{"compound": "SnGeTe3", "space_group": "R-3", "method": "rVV10", "remark": "doubtful", "c lattice constant [Å]": 21.55}
{"compound": "trigonal barium manganese tungsten oxide BaMnWO6", "space_group": "P312", "system": "uniaxially strained by -1% along [11-20]", "method": "HSE06", "c lattice constant [Å]": 5.755, "ρ [g/cc]": 6.085, "average nearest-neighbor distance ⟨dNN⟩ [Å]": 1.980, "d_min(Ba–first shell) [Å]": 2.683, "longest Ba bond length in the first coordination shell [Å]": 2.691, "mean ε_trans [%]": 0.351}